We ran DFT-PBEsol on Ba₂SrTi₃O₉ (Cmmm) (uniaxial strain ε = +1.6% along [100]) and found that its harmonic average of the effective mass of holes over crystal directions is 1.173 m0, its total energy per atom referenced to zero strain is 2.639 meV/atom and its σ_uniaxial (tensile > 0) is 4.517 GPa. When InGa₃N₄ (Amm2) (-1.5% equibiaxial strain in (010), other strain components zero) is calculated with DFT-PBE, the harmonic average of the effective mass of holes over crystal directions is 0.271 m0, the total energy per atom referenced to zero strain is 7.115 meV/atom and the average in-plane stress (σxx + σyy)/2 (tensile > 0) is -5.929 GPa. When yavapaiite-type BaGeP2O8 (C2/m) (-3% uniaxial strain along [100], other dimensions held) is calculated with DFT-PBEsol (remark: doubtful), the harmonic average of the effective mass of holes over crystal directions is 2.198 m0. When HfPtS4 (P2/m) is calculated with PBE+D3(BJ), the harmonic average of the effective mass of holes over crystal directions is 0.572 m0, the shear modulus (VRH average) is 25.67 GPa, the Hill-averaged Young's modulus is 63.90 GPa and the ν (Hill average) is 0.245. We ran revPBE on NaAuRe₂O₈ (I4̄) (remark: doubtful) and found that its harmonic average of the effective mass of holes over crystal directions is 3.110 m0. When Bi₃AlO₆ (Imm2) is calculated with DFT-PBEsol (remark: doubtful), the harmonic average of the effective mass of holes over crystal directions is 0.832 m0. When spinel ZnIn₂O₄ is calculated with DFT-r2SCAN (remark: doubtful), the harmonic average of the effective mass of holes over crystal directions is 1.716 m0. Experiment gives unstrained SiC (4H, P63mc) a hole mass of 1 m_e (300 K). When 4H-SiC ((0001) in-plane biaxial strain of -1%) is calculated with GFN1-xTB (tight binding), the harmonic average of the effective mass of holes over crystal directions is 1.029 m0, the total energy per atom referenced to zero strain is 3.533 meV/atom and the average in-plane stress (σxx + σyy)/2 (tensile > 0) is -5.089 GPa. We ran DFT-PBE on Cs₂S₃ (Cmc2₁) and found that its harmonic average of the effective mass of holes over crystal directions is 3.987 m0. When Ga₂B₃N₄P (Imm2) (fixed Al₂B₃N₄P cell) is calculated with DFT-PBE, the harmonic average of the effective mass of holes over crystal directions is 0.390 m0. When Cd₂BeSeTe₂ (P3m1) is calculated with DFT-PBE, the harmonic average of the effective mass of holes over crystal directions is 0.223 m0, the shear modulus (VRH average) is 17.75 GPa, the Hill-averaged Young's modulus is 46.88 GPa, the second-order elastic constant C11 is 66.37 GPa and the second-order elastic constant C12 is 28.65 GPa. When CsPbBr₂I (Amm2) is calculated with DFT-PBEsol, the harmonic average of the effective mass of holes over crystal directions is 0.173 m0. When GaAlN₂ (P3m1) (uniaxial strain ε = +2% along [11̄00]) is calculated with GLLB-SC, the harmonic average of the effective mass of holes over crystal directions is 0.762 m0. When Ge₂O₃ (Cmcm) is calculated with DFT (LDA), the harmonic average of the effective mass of holes over crystal directions is 1.536 m0, the shear modulus (VRH average) is 61.18 GPa, the Hill-averaged Young's modulus is 149.1 GPa and the ν (Hill average) is 0.219. When ZrSiC₂ (P6₃mc) ((0001) in-plane biaxial strain of -0.75%) is calculated with DFT (LDA), the harmonic average of the effective mass of holes over crystal directions is 0.694 m0. We ran DFT-r2SCAN on LaScO₃ (P3m1) and found that its harmonic average of the effective mass of holes over crystal directions is 2.019 m0.